First-principles data

Within DFT (PBEsol), ordered Si2.5Ge0.5C (P-42m, #111) (remark: doubtful: the cell and its end members may not have kept one structure) is found to have an energy of mixing ΔE_mix (reference states: Si5Ge3 and Si5C3, both in space group P-43m) of 147.8 meV/atom.